Calculated properties

[DFT (r2SCAN)] TlK2AsF6 (P1): number of electrons in occupied 4s states per As atom = 1.6, centre of gravity of the occupied As 4s states with respect to the top of the valence band = -7.19 eV, number of electrons in occupied 4p states per As atom = 1.4, centre of gravity of the occupied As 4p states with respect to the top of the valence band = -4.92 eV, number of electrons in occupied 2p states per F atom = 5.6, centre of gravity of the occupied F 2p states with respect to the top of the valence band = -3.45 eV
[hybrid DFT (HSE06)] K2PtF8 (C2/m): theoretical min. direct gap = 1.66 eV
[DFT (r2SCAN)] In3Mg5 (Cmmm): theoretical band gap E_g = 0.00 eV
[DFT (r2SCAN)] CeLi3Sb2 (P-3m1): average volume per atom = 22.8 Å³/atom
[r2SCAN+rVV10 shifted to the HSE06 gap] AlRbCs2As2 (Ibam): static index of refraction (electronic only) = 2.54, ion-clamped dielectric constant = 6.47, refractive index n (λ = 589 nm) = 3.01, zero-frequency electronic birefringence Δn(0) = 0.131, optical birefringence at 589 nm = 0.305, direct optical absorption onset E_onset at 1 μm⁻¹ = 1.73 eV
[DFT (r2SCAN)] Ni9Ti2Sc (P4/mmm): optical absorption per unit volume of a small spherical particle in water between 400 and 700 nm = 7.9 μm²/μm³, optical absorption per unit volume of a small spherical particle in water between 700 and 1350 nm = 1.8 μm²/μm³
[r2SCAN+U] VMgAc2O6 (R-3): NN V–O separation = 1.94 Å, NN Mg–O separation = 2.05 Å, NN Ac–O separation = 2.59 Å
[r2SCAN+U] CrCeCsO4 (Imma): saturation magnetic polarisation J_s = 0.31 T